First-principles data

BaCu2ZrS4 in I222, #23 by r2SCAN -> barium electric field gradient (Vzz) 6.38 ×10²¹ V/m², Ba-site field-gradient asymmetry parameter 0.45, magnitude of CQ(Ba) 36.4 MHz, maximum barium nuclear quadrupole resonance (NQR) frequency 18.8 MHz, copper electric field gradient (Vzz) -8.77 ×10²¹ V/m², Cu-site field-gradient asymmetry parameter 0.06
PrNi2Sb2 in I4/mmm, #139 by r2SCAN -> nickel electric field gradient (Vzz) 0.32 ×10²¹ V/m², Ni-site field-gradient asymmetry parameter 0.00, magnitude of CQ(Ni) 1.26 MHz, maximum nickel nuclear quadrupole resonance (NQR) frequency 0.629 MHz, antimony electric field gradient (Vzz) 20.9 ×10²¹ V/m², Sb-site field-gradient asymmetry parameter 0.00